Calculated properties

Task: estimate the r²SCAN result for Mg1 O4 Zn3 (P-43m) (uniaxially strained by -3% along [001]).
Answer: theoretical density 5.008 g/cm3, nearest-neighbor distance averaged over all atoms 1.965 angstrom, shortest O nearest-neighbour distance 1.958 angstrom, first-shell O bond distance (max.) 1.977 angstrom and average Poisson strain 1.307 %

Task: estimate the r²SCAN result for Ba1 S3 (P-421m).
Answer: ε(0) 11.7

Task: estimate the HSE06 result for rutile-type ZrO2 (+3% (001) biaxial strain, out-of-plane dimension fixed).
Answer: calculated bandgap energy 4.97 eV
When unstrained ZrO2 (phase not stated) is measured, the band gap is 5.8 eV.

Task: estimate the PBEsol result for Mn1 Pt5 (Cmmm) (under biaxial strain of -1% in the (010) plane).
Answer: volume 14.6 Å^3/atom

Task: estimate the PBEsol result for Al1 As1 In3 N2 P1 (P1) (-3% strain along the [001] axis, no transverse cell relaxation).
Answer: total energy per atom referenced to zero strain 8.896 meV per atom and σ_uniaxial (tensile > 0) -5.107 GPa

Task: estimate the r²SCAN result for Ca3BAsO3 (P63/mmc).
Answer: volume 16.9 Å^3/atom

Q: What does PBEsol give for Al4 Ir3 Pt1 (P4/mmm)?
A: The lowest zone-center optical phonon frequency (negative if imaginary) is 49.63 cm^-1.

Task: estimate the PET-OMat-S (machine-learned potential) result for Cu1 Ge1 Sn1 (F-43m) (remark: without LO-TO splitting).
Answer: highest-frequency Γ mode without LO–TO splitting 146 cm^-1

Q: What does BEEF-vdW give for Cd3SeSTe (C2221)?
A: The electron effective mass is 0.06 m_e.

Q: What does HSE06 give for YTi2N3 (I4/mmm)?
A: The DOS near EF (about ±0.2 eV) is 0.282 states/eV per atom, the shear modulus (VRH average) is 161.5 GPa, the Young's modulus (Voigt–Reuss–Hill average) is 391.0 GPa, the elastic stiffness constant C11 is 440.6 GPa, the elastic stiffness constant C12 is 137.1 GPa and the elastic stiffness constant C13 is 116.6 GPa.

Q: What does PBEsol give for Ba3 O9 Sn1 Ti2 (P-3m1) (remark: doubtful)?
A: The mh* (harmonic average over directions) is 1.098 m_e.

Q: What does MACE-MPA-0 (machine-learned potential) give for NbZr2SiC4 (P3m1)?
A: The lowest zone-center optical phonon frequency (negative if imaginary) is 62.32 cm^-1.

Task: estimate the optB86b-vdW result for Ni1 Pt1 Ru1 W1 (I-4m2).
Answer: heat of formation -0.15 eV atom⁻¹

Q: What does r²SCAN give for Cl6 Cs1 Rb2 Tl1 (R3)?
A: The lattice constant a is 8.030 angstrom, the lattice parameter c is 20.15 angstrom, the theoretical density is 3.192 g/cm3 and the nearest-neighbor distance averaged over all atoms is 2.823 angstrom.

Q: What does r²SCAN give for In1 Zn3 (I4/mmm)?
A: The volume is 17.1 Å^3/atom.

Q: What does SevenNet-l3i5 (machine-learned potential) give for Mo1 Nb2 O8 (P1)?
A: The shear modulus (VRH average) is 46.03 GPa, the Young's modulus (Voigt–Reuss–Hill average) is 122.5 GPa, the Poisson's ratio (Voigt–Reuss–Hill average) is 0.331, the polycrystalline longitudinal sound velocity is 6.582 km/s, the aggregate shear-wave velocity VS is 3.311 km/s and the elastic-constant Debye temperature TD is 450.9 K.

Task: estimate the GAM result for Ir2 Pb3 Sn1 (Pn-3m) (shear strain of +4.5% between the [001] and [110] directions).
Answer: calculated bandgap energy 0.00 eV

Task: estimate the r²SCAN result for In4GeS3 (I4/mmm).
Answer: lowest zone-center optical phonon frequency (negative if imaginary) 52.69 cm^-1

Q: What does r²SCAN give for F6 Th1 Tl2 (P-62m)?
A: The lattice constant a is 6.870 angstrom, the lattice parameter c is 3.842 angstrom, the theoretical density is 7.981 g/cm3, the nearest-neighbor distance averaged over all atoms is 2.444 angstrom and the mean nearest-neighbour (NN) distance of thallium for a coordination number of 9 is 2.916 angstrom.

Q: What does B3LYP give for F2 O6 P2 Zr1 (P-3m1) (under biaxial strain of +1% in the (0001) plane)?
A: The calculated bandgap energy is 6.19 eV.

Q: What does HSE06 give for C1 Ga2 S1 (P-4m2) (fixed Al2CS cell)?
A: The calculated bandgap energy is 1.06 eV.

Task: estimate the SCAN0 result for Hg3 S5 Se3 Zn5 (P3m1) (under biaxial strain of -1.2% in the (0001) plane).
Answer: calculated minimum direct band gap 1.383 eV

Q: What does optPBE-vdW give for RbLiCaTe2 (I-4m2)?
A: The mh* (harmonic average over directions) is 1.105 m_e.

Task: estimate the PET-OMAD-S+D3(BJ) (machine-learned potential) result for I6 Li2 Zr1 (R-3) (remark: without LO-TO splitting).
Answer: highest-frequency Γ mode without LO–TO splitting 283 cm^-1